{"compound": "tetragonal Ag₂BeSiS₄", "space_group": "#121", "system": "temperature: 300", "method": "HSE06", "mean phonon thermal conductivity κ_ph at 300 K for isotopically pure material (Boltzmann transport, HSE06) [W/mK]": 2.58, "relative contribution of four-phonon processes to the scattering of heat-carrying modes at 300 K, from the Boltzmann transport equation with HSE06 [%]": 22.8, "Λ at κ_cum/κ_L = 0.5 (HSE06 phonon BTE, 300 K) [nm]": 9.1}
{"compound": "Zn7O6S", "space_group": "P21", "system": "temperature: 300", "method": "HSE06", "mean phonon thermal conductivity κ_ph at 300 K for isotopically pure material (Boltzmann transport, HSE06) [W/mK]": 19.87, "relative contribution of four-phonon processes to the scattering of heat-carrying modes at 300 K, from the Boltzmann transport equation with HSE06 [%]": 8.5, "Λ at κ_cum/κ_L = 0.5 (HSE06 phonon BTE, 300 K) [nm]": 202.8}
{"compound": "trigonal PbAs₂O₆", "space_group": "#162", "system": "temperature: 300", "method": "HSE06", "mean phonon thermal conductivity κ_ph at 300 K for isotopically pure material (Boltzmann transport, HSE06) [W/mK]": 8.38, "relative contribution of four-phonon processes to the scattering of heat-carrying modes at 300 K, from the Boltzmann transport equation with HSE06 [%]": 9.0, "Λ at κ_cum/κ_L = 0.5 (HSE06 phonon BTE, 300 K) [nm]": 13.3}
{"compound": "monoclinic Cu₂Ta₄O₁₁", "space_group": "#15", "system": "temperature: 300", "method": "HSE06", "mean phonon thermal conductivity κ_ph at 300 K for isotopically pure material (Boltzmann transport, HSE06) [W/mK]": 2.69, "relative contribution of four-phonon processes to the scattering of heat-carrying modes at 300 K, from the Boltzmann transport equation with HSE06 [%]": 14.8, "Λ at κ_cum/κ_L = 0.5 (HSE06 phonon BTE, 300 K) [nm]": 8.3}